r2SCAN+rVV10 predicts that (NH4)2Zn2P6O18·8H2O (P-1, triclinic) has an in-plane effective electron mass m*e,∥ of 0.51 m0, an electron density-of-states effective mass of 0.51 m0, a NC (300 K) of 9.1e+18 per cm³, a gap to the next-higher conduction band of 1.68 eV, a mh* of 9.4 m0 and an effective mass of holes within the layers of 14 m0.
r2SCAN+U+rVV10 predicts that C12H24Ba2Cl2N4NiO18 (P-1, triclinic) has an in-plane effective electron mass m*e,∥ of 49 m0, an electron density-of-states effective mass of 11 m0, a NC (300 K) of 8.9e+20 per cm³, a splitting between the lowest CB and the next like-spin CB of 0.04 eV, an energy separation to the opposite-spin conduction band minimum of 0.02 eV and a mh* of 19 m0.